With r²SCAN+rVV10, we obtain for anatase TiO2 with 1 Be for Ti and 2 Ta for Ti in 16 formula units (lowest arrangement found, stress-free, space group P1) (remark: not checked against measurements) an average length of the bonds to tantalum of 1.960 Å, an effective number of nearest neighbors around Ta of 5.7, an average length of the bonds to titanium of 1.946 Å, an effective number of nearest neighbors around Ti of 5.9, an average length of the bonds to beryllium of 1.560 Å and an effective number of nearest neighbors around Be of 3.
Calculations on CH₂NH* dissociation into CH₂* and NH* on the Co/Si-terminated CoSi(100) surface with harmonic transition-state theory on RPBE//rev-vdW-DF2 yield a lg(k_fwd/s⁻¹) at 200 °C of 0.1, a lg(k_fwd/s⁻¹) at 300 °C of 2.5, a lg(k_fwd/s⁻¹) at 400 °C of 4.1, a log10 kb (s⁻¹ per site, unit coverages) at 300 °C of 4.7 and a reactive sticking coefficient at 300 °C (log10) of -5.3.
With r²SCAN on r²SCAN+rVV10 geometries, we obtain for a Ti atom (in I3Ti; bonded to 3 I, and to 3 Ru of the surface) of reacted TiI4 (split into I3Ti (on Ru) and I (on Ru)) on bare Ru(0001) (coverage 0.99 per nm²) (remark: other products may be lower) a Ti Bader charge (ground state) of 1.26 e, a net Bader charge of the core-ionized titanium atom, core-hole charge included of 0.91 e and a number of electrons gained by the adsorbate on core-hole formation from Bader analysis, which overestimates the charge transfer of 1.25.
With ωB97X-D3(BJ), we obtain for gaseous Nb(NtBu)F⁻ (quartet, anion of: (tert-butylimido)fluoroniobium) (remark: a ground state's spin is unsure) a ZPE of 3.453 eV.